DFT results

| compound | case | method | remark | result |
|---|---|---|---|---|
| α-cristobalite SiO2(101) with 4.9 single silanols per nm² | C atom (in C3H9O4Si; bonded to 3 H and C) of the adsorbed product of the step O-SiHMe(OEt)* + O3 → O-SiH(OEt)(OOOMe)* (earlier: SiHMe(OEt)2 binds at O-H and loses OEt as EtOH), coverage 0.61 per nm² | r2SCAN ΔSCF on r2SCAN+rVV10 geometries | not checked against measurements; the product may have lower forms | core-level C 1s binding-energy shift (relative to C bonded to 3 H and C in gaseous SiHMe(OEt)2) -0.16 eV; initial-state part of the C 1s shift (relative to C bonded to 3 H and C in gaseous SiHMe(OEt)2) 0.53 eV; final-state (screening) part of the C 1s shift (relative to C bonded to 3 H and C in gaseous SiHMe(OEt)2) -0.69 eV |
| pristine (001) facet of m-HfO₂ | C atom (bonded to 2 H and 2 C; one of 2 alike) of intact adsorbed Ru(EtCp)2, 0.95 nm⁻² coverage | PBEsol ΔSCF on r2SCAN+rVV10 geometries | not checked against measurements; the surface is metastable, as it has a lower form; partly dissociated, with a bond stretched by over 18%; a bond of the surface opens | core-level C 1s binding-energy shift (relative to C bonded to 2 H and 2 C in gaseous Ru(EtCp)2) -0.10 eV |
| hexagonal La₂O₃(0001) hydroxylated to 10.0 OH groups/nm² | C atom (in C2H6AlO; bonded to 3 H and C) of the adsorbed product of the step O-AlEt2* + H2O → O-AlEt(OH)* + C2H6 (earlier: AlEt3 monomer binds at O-H and loses Et as C2H6), 0.83 nm⁻² coverage | r2SCAN ΔSCF on r2SCAN+rVV10 geometries | not checked against measurements; one of several forms of this termination; the surface is metastable, as it has a lower form; the product may have lower forms; a little less sure, as it converged slowly | EB(C 1s) − EB(C 1s of C bonded to 3 H and C in gaseous AlEt3) -1.30 eV; carbon 1s shift, final-state (screening) part, relative to C bonded to 3 H and C in gaseous triethylaluminum -1.00 eV |
| AlN(10-10), with one NH2 on each top Al and one H on each top N | C atom (bonded to 3 H and Al; C-Al 1.95 Å) of intact adsorbed AlMe2Cl, coverage 1.08 per nm² | r2SCAN ΔSCF on r2SCAN+rVV10 geometries | not checked against measurements | C 1s binding energy shift relative to C bonded to 3 H and Al in gas-phase AlMe2Cl -2.50 eV; initial-state part of the C 1s binding-energy shift relative to C bonded to 3 H and Al in gas-phase AlMe2Cl -1.60 eV; screening (final-state) component of the C 1s XPS shift relative to C bonded to 3 H and Al in free Me2AlCl molecules -0.90 eV |
| pristine tungsten (110) substrate | C atom (bonded to 3 H and N; one of 6 alike) of intact adsorbed ZrCp(NMe2)3, 0.88 nm⁻² coverage | PBEsol ΔSCF on r2SCAN+rVV10 geometries | not checked against measurements; partly dissociated, with a bond stretched by over 18% | C 1s BE shift (adsorbate-free surface WF added, ref. C bonded to 3 H and N in ZrCp(NMe2)3 gas) -0.40 eV |
| amorphous Ta₂O₅ surface at a coverage of 4.7 OH per nm² | C atom (in C12H29N3Ta; bonded to 3 H and C; one of 7 alike) of the adsorbed product of the step O-H* + Ta(NtBu)(NEt2)3 → O-Ta(NtBu)(NEt2)2* + HNEt2, 0.79 nm⁻² coverage | PBEsol ΔSCF on r2SCAN+rVV10 geometries | not checked against measurements; one small patch, and a learned potential made the glass; the surface is metastable, as it has a lower form; the product may have lower forms | core-level C 1s binding-energy shift (relative to C bonded to 3 H and C in gaseous Ta(NtBu)(NEt2)3, C-C 1.53 Å) -0.98 eV |
| hydroxylated (1̄11) surface of monoclinic ZrO₂ with 4.5 bridging OH groups per nm² | C atom (bonded to 2 H and 2 C; one of 2 alike) of intact adsorbed BuSH, 0.75 nm⁻² coverage | r2SCAN ΔSCF on r2SCAN+rVV10 geometries | not checked against measurements; at best metastable, as a reacted form is lower; a bond of the surface opens | core-level C 1s binding-energy shift (relative to C bonded to 2 H and 2 C in gaseous BuSH, the lower in binding energy of 2 such) -1.03 eV; initial-state part of the C 1s shift (relative to C bonded to 2 H and 2 C in gaseous BuSH, the lower in binding energy of 2 such) 0.21 eV; final-state (screening) part of the C 1s shift (relative to C bonded to 2 H and 2 C in gaseous BuSH, the lower in binding energy of 2 such) -1.24 eV |
| H-covered Ru(0001) (θ = 1 ML, fcc sites) | C atom (in a molecule with no bond to the surface; bonded to 2 H and 2 C; one of 2 alike) of intact adsorbed trimethyl(pyrrolidino)silane, 0.99 nm⁻² coverage | RPBE ΔSCF on r2SCAN+rVV10 geometries | not checked against measurements | core-level C 1s binding-energy shift (relative to C bonded to 2 H and 2 C in gaseous SiMe3(NC4H8), after adding the adsorbate-free surface's work function) -1.14 eV |
| bare RuAl (110) substrate | C atom (bonded to H, 2 C and Ru; C-C 1.50 to 1.51 Å, C-Ru 2.14 Å) of intact adsorbed RuCp2, 1.00 nm⁻² coverage | PBEsol ΔSCF on r2SCAN+rVV10 geometries | not checked against measurements; partly dissociated, with a bond stretched by over 18%; at best metastable, as a reacted form is lower | C 1s core-level shift relative to C bonded to H, 2 C and Ru in gas-phase RuCp2 (adsorbate-free surface's work function added) -1.36 eV |
| gaseous diethylamine (HNEt2) | C atom (bonded to 2 H, N and C; one of 2 alike), molecule in isolation | all-electron r2SCAN ΔSCF on r2SCAN+rVV10 geometries | - | C 1s CLS relative to C coordinated to 4 H in an isolated CH₄ molecule 0.39 eV |
| amorphous InGaZnO4 with 6.9 OH per nm² | C atom (in C5H14NOSn; bonded to 3 H and N; one of 2 alike) of the adsorbed product of the step O-Sn(iPr)(NMe2)2* + H2O → O-Sn(iPr)(NMe2)(OH)* + HNMe2 (earlier: Sn(iPr)(NMe2)3 binds at O-H and loses NMe2 as HNMe2), coverage 0.86 per nm² | HSE06 ΔSCF on r2SCAN+rVV10 geometries | not checked against measurements; one small patch, and a learned potential made the glass; the surface is metastable, as it has a lower form; the product may have lower forms | core-level C 1s binding-energy shift (relative to C bonded to 3 H and N in gaseous Sn(iPr)(NMe2)3) -0.31 eV |
| chlorinated α-Al₂O₃(0001) (5.1 terminal Cl/nm², 5.1 bridging OH/nm²) | C atom (in C9H21O3Ti; bonded to 3 H and C; one of 6 alike) of the adsorbed product of the step O-H* + Ti(OiPr)4 → O-Ti(OiPr)3* + iPrOH, 0.73 nm⁻² coverage | PBEsol ΔSCF on r2SCAN+rVV10 geometries | not checked against measurements; the product may have lower forms | core-level C 1s binding-energy shift (relative to C bonded to 3 H and C in gaseous Ti(OiPr)4) 0.94 eV |